Computed values

PdIn [Pm-3m] by DFT (PBEsol) -> average volume per atom 17 Å3/atom
TiSiO4 [Pmc21] by r2SCAN meta-GGA -> average volume per atom 18 Å3/atom